a (100)-oriented Si₃C₂Ge surface (#44) (film thickness 8.0 Å) was studied in DFT (r2SCAN), where its E_vac − E_VBM equals 5.37 eV. Within hybrid DFT (HSE06), the (100) surface of indium telluride In₂Te₅ (#87) (film thickness 12.0 Å) is found to have an E_vac − E_VBM of 5.88 eV. The (11-20) surface of SrPbTe2 (R-3m) (9.4 Å film) was studied in DFT (PBE), where its E_vac − E_VBM equals 4.65 eV. A sheet of InSe (R3m) (3 layers) was studied in r²SCAN+D3(BJ), where its E_vac − E_VBM equals 5.75 eV.